{"formula": "orthorhombic Co47NiGa16", "sg": "Fmm2", "xc": "DFT (r2SCAN)", "net magnetization [μB/atom]": 1.20}
{"formula": "monoclinic SnSbTe3", "sg": "P2_1/m", "xc": "r²SCAN+rVV10", "net magnetization [μB/atom]": 0.00}